Calculations on atomic Mo adsorbed on Mo(110) precovered with 14.3 Si per nm² (1.12 nm² cell) with rev-vdW-DF2 (remark: the surface itself rearranges) yield a d(Mo_ads–Si_surf), shortest of 2.45 Å and a nearest-neighbor distance from adsorbate Mo to surface Mo of 2.52 Å.
Calculations on gaseous VS (name: vanadium monosulfide) with CCSD(T)//ωB97X-D3(BJ) (remark: not checked against measurements; a ground state's spin is unsure) yield an adiabatic electron affinity (AEA) of 1.27 eV and a VDE of the anion of 1.36 eV.
With r2SCAN, we obtain for a Ga vacancy containing 3 extra H near the interface of an amorphous Al<sub>2</sub>O<sub>3</sub> film on amorphous InGaZnO<sub>4</sub> (0.4 Å into the a-InGaZnO<sub>4</sub> from interface 1) (remark: one site in one model; includes a wider rearrangement of the stack; not checked against measurements) an E<sub>b</sub> relative to 3 free H atoms (positive if bound), at fixed charge q = +2 of 12.76 eV, an E<sub>b</sub> relative to 3 free H atoms (positive if bound), at fixed charge q = +1 of 12.04 eV, an E<sub>b</sub> relative to 3 free H atoms (positive if bound), at fixed charge q = 0 of 13.65 eV, an energy released on binding 3 free H atoms, for E<sub>F</sub> = E<sub>VBM</sub> of amorphous InGaZnO<sub>4</sub> of 13.82 eV and an energy required to remove 3 H as free atoms, with E<sub>F</sub> at the mid-gap of amorphous InGaZnO<sub>4</sub> of 12.93 eV.
Calculations on an O atom (neighbours Zn at 1.88 Å (which has 3 O), Zn at 1.93 Å (4 O), In at 2.01 Å (4 O); 3.39 Å from the defect) at an O vacancy (charge +2; the missing O was bonded to 2 In and 1 Zn; nearest metals Zn at 2.8 Å, In at 2.9 Å, Zn at 3.2 Å, In at 3.3 Å and Ga at 3.6 Å) in low-density a-InGaZnO<sub>4</sub> model with ρ = 5.53 g·cm⁻³ with r2SCAN ΔSCF (remark: not checked against measurements; a learned potential made the glass; without the cell's charged background, about 0.2 eV higher per unit of positive charge) yield an O 1s core-level binding energy shift relative to the O average in the defect-free film of -0.07 eV.
With DD-RSH-CAM, we obtain for Y-site Li in cubic Y<sub>2</sub>O<sub>3</sub> (at the 8a Wyckoff position with 6 O nearest neighbours, average distance 2.28 Å) (remark: the host's gap may be too wide) a triple donor level (3+/2+) above E<sub>v</sub> of 1.47 eV, a triple donor level (3+/2+) below E<sub>c</sub> of 5.61 eV, a double donor level (2+/1+) above E<sub>v</sub> of 2.11 eV, a double donor level (2+/1+) below E<sub>c</sub> of 4.97 eV, a double acceptor level (1−/2−) above E<sub>v</sub> of 2.60 eV and a double acceptor level (1−/2−) below E<sub>c</sub> of 4.48 eV.
With HSE06 on r2SCAN geometries, we obtain for a Ga atom (with a share of the trapped electrons; neighbours O at 1.87, 1.90 and 1.91 Å; nearest metal Zn at 2.51 Å; 3.59 Å from the defect) at an O vacancy holding one H (charge -1; as H on metal; the missing O was bonded to 2 In, 1 Ga and 1 Zn; nearest metals In at 2.0 Å, In at 2.2 Å, Ga at 2.2 Å, Zn at 2.3 Å and Ga at 3.5 Å) in a-InGaZnO (In:Ga:Zn = 1:3:2) (remark: such values missed their lab check; a learned potential made the glass; metals trap two of the electrons, and in HSE06 such forms are almost never as stable as charge +1) a ⁷¹Ga C_Q of 13.4 MHz and an asymmetry η<sub>Q</sub> of the quadrupole coupling tensor of 0.60.
With ωB97X-D3(BJ), we obtain for gaseous SbH2(NEtMe)⁺ (doublet, cation of: (ethylmethylamido)dihydridoantimony) (remark: the ion is at best metastable) a net Hirshfeld charge on the Sb atom of 0.49 e, a Hirshfeld net atomic charge of each hydrogen atom bonded only to the central antimony atom of -0.02 e, a Hirshfeld charge of the ethylmethylamido group of 0.53 e, an integrated spin density on the Sb atom (Hirshfeld partitioning) of 0.06, an integrated spin density per monoatomic H ligand of the central Sb (Hirshfeld partitioning) of 0.01 and a Hirshfeld spin population on the NEtMe ligand of 0.91.
With r2SCAN on HSE06 geometries, we obtain for a Si vacancy in quartz (SiO<sub>2</sub>) in P3<sub>2</sub>21, no. 154 (charge -1, spin 1/2, about C1 symmetry, nucleus: O with 2 Si at 1.60 to 1.78 Å, part of the defect, 3.0 Å from the atom with the most spin) (remark: this charge is never the stable one; in a test radical the isotropic part was over 25% off the all-electron value) a ¹⁷O Fermi contact term of 0.18 MHz and a ¹⁷O dipolar hyperfine coupling T (A∥ = a<sub>iso</sub> + 2T) of -0.48 MHz.
With HSE06 + Boltzmann transport with a constant mean free path, we obtain for LaRhIn5 in P4/mmm (r2SCAN structure) (remark: the same calculation in r2SCAN missed its lab check) a low-field Hall coefficient R<sub>0</sub> for H ∥ a at T = 295 K of 4.01 ×10⁻¹⁰ m³/C, an initial slope dρ_H/dB of the ordinary Hall resistivity at 295 K for B ∥ c (negative if electron-like) of -3.10 ×10⁻¹⁰ m³/C and a direction-averaged initial slope dρ_H/dB of the ordinary Hall resistivity at 295 K (negative if electron-like) of 1.64 ×10⁻¹⁰ m³/C.
Calculations on an O atom (neighbours Zn at 2.02 Å (which has 3 O), Zn at 2.03 Å (5 O), In at 2.06 Å (5 O), In at 2.15 Å (5 O); 2.67 Å from the defect) at an O vacancy (charge 0; the missing O was bonded to 3 In and 1 Zn; nearest metals Zn at 1.8 Å, In at 2.0 Å, In at 2.5 Å, In at 2.7 Å and Zn at 2.8 Å) in In-Zn-O in the amorphous phase (In:Zn at. ratio 1:1) (1 eV broadening applied, energy calibrant: measured ZnO peak) with LAK with a full core hole on r2SCAN geometries (remark: not checked against measurements; a learned potential made the glass) yield an absolute height of the 1st of 4 peaks in the oxygen K-edge absorption spectrum of 0.74 Mb, an O K-edge absorption cross section at the 2nd of 4 peaks of 0.80 Mb, a σ<sub>peak</sub> (O K-edge XAS, peak 3 of 4) of 0.89 Mb and an O K-edge absorption cross section at the 4th of 4 peaks of 0.39 Mb.
Calculations on CH<sub>3</sub>CH(CH<sub>3</sub>)N* on Ni(111) with rev-vdW-DF2 yield a net adsorbate charge (Bader partitioning of the electron density) of -0.52 e, a work function change upon adsorption at one adsorbate per 0.85 nm² of -0.72 eV and a highest harmonic wavenumber of the adsorbate of 3015 cm^-1.
Calculations on the band of the bend of SiH bonded to three Si (2 modes per cell) at the reacting site after the step SiH4(g) → SiH3* + H* (at neighbouring atoms of two dimers in one row (bare Si and bare Ge)) on bare Si(001) slab with the (2×1) reconstruction (A<sub>cell</sub> = 2.4 nm²) with r2SCAN+rVV10 (remark: the product may have lower forms) yield a harmonic wavenumber of the lowest mode in the band of 617 cm^-1 and an ω<sub>harm</sub> (highest mode of the band) of 631 cm^-1.